Q: What does HSE06-D3(BJ)//r2SCAN+rVV10 give for a neutral Ga atom on Si's site in clean silicon (001) 2×1 surface under an equibiaxial in-plane strain of +1.5% (slab model with a 2.44 nm² lateral cell) (remark: r2SCAN+rVV10 missed its lab check; a bare dimer is flat rather than buckled in some state; its electronic state is in doubt; may include the trapping of the dopant's carrier; on this stretched face a flat dimer may be lower)?
A: The E$_{seg}$(9→6), negative = favourable is -0.21 eV.

Q: What does rev-vdW-DF2//r2SCAN+rVV10 give for a neutral Al atom on Si's site in Br-covered Si(001)-2×1 (slab model with a 2.36 nm² lateral cell) (remark: r2SCAN+rVV10 missed its lab check)?
A: The E$_{seg}$(9→6), negative = favourable is -0.02 eV and the ΔE$_{seg}$ (ninth layer to top layer, Br of that site removed as ½ Br$_{2}$), negative if favourable is 1.02 eV.

Task: estimate the rev-vdW-DF2//r2SCAN+rVV10 result for a neutral In atom on Si's site in Br-covered Si(001)-2×1 (slab model with a 2.36 nm² lateral cell) (remark: r2SCAN+rVV10 missed its lab check).
Answer: E$_{seg}$(9→6), negative = favourable -0.04 eV and ΔE$_{seg}$ (ninth layer to top layer, Br of that site removed as ½ Br$_{2}$), negative if favourable 0.57 eV